Within harmonic transition-state theory on optB88-vdW//rev-vdW-DF2, the reaction CHNH* → HCN* + H* on Si-terminated Mo5Si3(110) (remark: the same calculation in rev-vdW-DF2 missed its lab check on barriers) is found to have a log10 k$_{f}$(200 °C) in s⁻¹ of 1.2, a log10 k$_{f}$(300 °C) in s⁻¹ of 3.4, a log10 k$_{f}$(400 °C) in s⁻¹ of 4.9 and a lg(k$_{rev}$/s⁻¹) at 300 °C, site-normalised, unit coverages of 2.9.
A Ga atom (bonded to 4 O; 3.16 Å from the defect) at an O vacancy holding one H (charge +1; as H on metal; the missing O was bonded to 2 In and 1 Ga; nearest metals Ga at 1.8 Å, In at 2.1 Å, In at 2.2 Å, Ga at 3.1 Å and Ga at 3.2 Å) in amorphous In-Ga-Zn oxide (In:Ga:Zn = 1:3:2) was studied in r²SCAN (remark: such values missed their lab check; a learned potential made the glass), where its ⁷¹Ga quadrupole coupling C_Q (eQV_zz/h) equals 17.6 MHz and its asymmetry parameter η of the electric field gradient tensor equals 0.86.
Within HSE06 on r2SCAN geometries, an In atom (bonded to 6 O; 3.39 Å from the defect) at an O vacancy holding two H (charge 0; as two H on metals; the missing O was bonded to 1 In and 3 Zn; nearest metals Zn at 2.1 Å, Zn at 2.1 Å, Zn at 2.3 Å, In at 2.3 Å and Zn at 3.2 Å) in amorphous In-Zn oxide (In:Zn = 1:3) (remark: such values missed their lab check, which had only other elements; a learned potential made the glass) is found to have an indium-115 quadrupolar coupling C_Q of 120 MHz.
Within scalar-relativistic MP2, a two-atom system of uncharged Mo and Lu in free space (lowest electronic state found, relative to the separated-atom limit) (remark: not checked against measurements) is found to have a V(r = 0.4 Å) of 6850.5 eV, a V(r = 0.45 Å) of 4805.1 eV, a V(r = 0.5 Å) of 3381.4 eV, a V(r = 0.6 Å) of 1757.5 eV, a V(r = 0.7 Å) of 990.2 eV and a V(r = 0.8 Å) of 580.6 eV.
gaseous MoCp2(OH)⁺ (singlet, cation of: bis(cyclopentadienyl)(hydroxo)molybdenum) was studied in ωB97X-D3(BJ), where its shortest center-to-ligand Mo-C distance equals 2.268 Å, its longest Mo–C distance from the central atom to a ligand equals 2.331 Å, its Mo–O interatomic distance equals 1.883 Å, its angle subtended at Mo by the centres of the cyclopentadienyl rings equals 140 °, its minimum cyclopentadienyl–molybdenum–oxygen angle equals 108 ° and its maximum Cp–Mo–O angle equals 113 °.
Within CCSD(T)//PBE0-D3(BJ), the gas-phase reaction TiBr2 → TiBr + Br is found to have a reaction enthalpy for bond cleavage at 298 K of 436.2 kJ/mol.
C segregated to the Σ75 (3 $\bar{4}$ 0)/(2 $\bar{1}$1 10) asymmetric grain boundary (52.2°) in fcc Cu (lowest-energy configuration found, 8.34 solute atoms/nm²) was studied in r²SCAN (remark: not checked against measurements; the solute changed the boundary's structure; a lower structure may exist), where its mean segregation energy per solute atom from the most favorable site in bulk Cu, negative if bound equals -1.39 eV.
Within PBEsol on r2SCAN geometries, the recoil ejection of SiF from the surface of β-Si3N4(0001) with 6.0 F and 6.0 NH per nm² (kick along the outward normal to the group SiF as a whole, which has 3 Si-N bonds to the surface and whose Si lies 1.28 Å below the highest atom, 1.50 nm² cell at 0 K) (remark: not checked against measurements) is found to have a frozen-fragment dissociation energy for loss of neutral SiF of 13.35 eV.
A Pt$_\text{i}$ center in Si (silicon) (most stable configuration on the diffusion path) was studied in r²SCAN (remark: this method missed its lab check), where its relaxation volume in charge state 0 equals 14.0 Å^3.
Within r2SCAN on r2SCAN+rVV10 geometries, a C atom (bonded to H and 2 C) of intact adsorbed acetylacetone (enol) on non-crystalline Al$_{2}$O$_{3}$ carrying 7.2 fluorine atoms per nm² of surface (θ = 0.90 nm⁻²) (remark: one small patch, and a learned potential made the glass; the surface is metastable, as it has a lower form) is found to have a ground-state q$_{Bader}$(C) of 0.14 e, a Bader charge on core-ionised C, counting the hole's positive charge of -1.24 e and a ΔN$_{Bader}$ of the adsorbate (core-hole state minus ground state, overestimates charge transfer) of 0.08.
the reaction iPr-amd* → CH3CH(CH2)NC(CH3)NCH(CH3)CH3* + H* on Co(0001) (iPr-amd: N,N'-diisopropylacetamidinate) was studied in optB88-vdW//rev-vdW-DF2 (remark: not checked against measurements), where its reaction energy relative to isolated adsorbed species, without coadsorbate interactions equals 0.01 eV.
An O atom (bonded to 1 Ga and 2 Zn; to 1 Ga and 3 Zn without the defect; 3.24 Å from the defect) at interstitial H (charge -1; as H on metal; nearest metals Zn at 1.6 Å, In at 2.1 Å, Zn at 2.5 Å, Ga at 2.5 Å and Zn at 3.2 Å) in amorphous mixed oxide of indium, gallium and zinc in the atomic proportions 2:1:2 was studied in r²SCAN (remark: not checked against measurements; a learned potential made the glass; usually not the lowest form at this charge; includes a lasting rearrangement of the glass; without the cell's charged background, about 0.2 eV higher per unit of positive charge; with the core hole its sign may differ), where its initial-state O 1s core-level binding energy shift relative to the O average in the defect-free film equals -0.82 eV and its O 1s binding energy shift in the initial-state approximation, relative to the same atom without the defect equals -0.38 eV.
Within r²SCAN, a Te$_\text{O}$ center in monoclinic hafnium oxide (P2$_{1}$/c, monoclinic) (defect charge 0, O site with CN = 3, host d(O–Hf) = 2.04–2.14 Å) is found to have a Bader effective charge of an individual O atom at a distance of 4.2 Å from the defect center of -1.34 e, a Bader effective charge of an individual O atom at a distance of 4.4 Å from the defect center of -1.32 e and a Bader effective charge of an individual O atom at a distance of 4.5 Å from the defect center of -1.33 e.
Within rev-vdW-DF2, the reaction AlH(CH3)2Cl* → Al(CH3)2Cl* + H* on Al-terminated γ-TiAl(110) (remark: this method puts whole depositions too far uphill; a bond is so stretched that an adsorbate may be little more than its pieces) is found to have a reaction energy relative to isolated adsorbed species, without coadsorbate interactions of -0.48 eV.
Within r2SCAN on r2SCAN+rVV10 geometries, one NH3 molecule in a-C:H network whose H atomic fraction is 36% (represented by C$_{96}$H$_{54}$) (most favorable site in one cell, center to nearest glass atom 2.31 Å before insertion, shortest contact after insertion 2.04 Å for H–H) (remark: not checked against measurements; the glass is a bond-switching model; for the intact gas, which may also react with the glass) is found to have an incorporation energy relative to the isolated gas species (negative if bound) of -0.11 eV.
one hafnium atom on an unsupported 1H-MoSe$_{2}$ monolayer with a pair of selenium vacancies stacked directly above one another in the two faces (adsorbed state, 79-atom supercell of the sheet) was studied in HSE06+rVV10 on r2SCAN+rVV10 geometries, where its E$_{HOMO}$ − E$_{vac}$ (atom side) equals -5.40 eV and its energy of the lowest unoccupied state referenced to the atom-side vacuum level equals -3.85 eV.
Within ωB97X-D3(BJ), gaseous InCl2(OH)⁻ (doublet, anion of: dichloro(hydroxo)indium) is found to have a highest Hirshfeld spin population among the chlorine atoms of 0.11 and a Hirshfeld spin population on the hydroxo ligand of 0.10.
The reaction Si4H10(g) → Si2H5* + Si2H5* (dissociative adsorption) at the two atoms of one dimer (bare Ge and bare Ge) on otherwise H-saturated Ge(001)(2×1) (2.56 nm² supercell) was studied in transition-state theory on HSE06-D3(BJ)//r2SCAN+rVV10 with a ωB97M-V cluster correction (remark: r2SCAN+rVV10 missed its lab check on barriers), where its log10 r (r in s⁻¹ per free site), from the gas phase at 1 Torr and 300 °C equals 3.7, its log10 r (r in s⁻¹ per free site), from the gas phase at 1 Torr and 400 °C equals 3.1, its log10 r (r in s⁻¹ per free site), from the gas phase at 1 Torr and 500 °C equals 2.7, its log10 k (s⁻¹) for barrier crossing from the adsorbed state, 300 °C equals 9.2, its log10 k (s⁻¹) for barrier crossing from the adsorbed state, 400 °C equals 9.6 and its log10 k (s⁻¹) for barrier crossing from the adsorbed state, 500 °C equals 9.9.
the third intermediate in the aqueous cleavage of the Ge-O bond of Ge(OH)F2-OGe(OH)3 (a cluster model of GeO2) by H2O2 (keeping its O-O bond) (3 further explicit waters, etchant at 1 mol/L, associative path; at this point: adduct) was studied in B3LYP-D4/C-PCM, where its Ge–O distance to the leaving group equals 1.853 Å.
Within r²SCAN, tetragonal (P42/nmc) ZrO$_{2}$ co-doped with 3.12 at.% In and 3.12 at.% Ta (cation basis) (no applied stress, one SQS realization with cell contents Zr$_{30}$InTaO$_{64}$) (remark: not checked against measurements) is found to have an average high-frequency dielectric constant ε$_{∞}$ of 5.07.
Within r2SCAN+rVV10, the polar Pca2₁ phase of ZrO$_{2}$ with 6.25 cat.% Y and 6.25 cat.% Nb (no applied stress, one SQS realization with cell contents Zr$_{28}$Y$_{2}$Nb$_{2}$O$_{64}$) (remark: not checked against measurements) is found to have a lattice parameter a of 5.276 Å, a unit-cell parameter b of 5.069 Å and a cell length c of 5.091 Å.
Within r2SCAN+rVV10, the added Ni atom (originally bonded to 4 Cl) carrying 2 CH3 (the surface has 2 Cl fewer) on NiCl2(10-14) with one added NiCl2 unit (1.44 nm² cell) is found to have a Bader charge of the Ni atom of 0.60 e, a total ligand charge from Bader analysis of -0.34 e, a Δz of the Ni atom (positive outward) of 0.21 Å, a shortest Ni–surface bond length of 2.45 Å and a N$_{b}$(Ni–surface), remaining of 2.
Within optB88-vdW//rev-vdW-DF2, H atom transfer from adsorbed CH$_{3}$CH$_{2}$C to the Si-terminated (112) surface of tetragonal MoSi$_{2}$, leaving CH$_{3}$CHC* (remark: the same calculation in rev-vdW-DF2 missed its lab check) is found to have an energy barrier for the surface reaction from the adsorbed initial state of 1.16 eV.
Shear displacement by [001] across the (110) plane in RhAl (rhodium aluminide) (Pm$\bar{3}$m, cubic) was studied in LDA on r2SCAN geometries (remark: not checked against measurements), where its unstable stacking energy, atoms relaxed only perpendicular to the fault plane equals 1550 mJ/m².